Computed values

| Crystal | Theory | Remark | Formation energy [eV/atom] | experiment |
|---|---|---|---|---|
| B27-titanium monoboride | MS1 | doubtful: it includes the strain energy of another functional's geometry | -0.83 | formation enthalpy = -167.2 kJ/mol, or -0.8665 eV/atom (SHS calorimetry) |